fluorinated monoclinic ZrO$_{2}$(001) with a bridging F coverage of 7.5 per nm², in which 5.6 O per nm² have been replaced by 2 F each, 1.07 nm² surface cell by HSE06//r²SCAN+rVV10 -> ΔE$_{vac}$ vs. the unmodified surface (referenced to the potential deep in the slab) 1.29 eV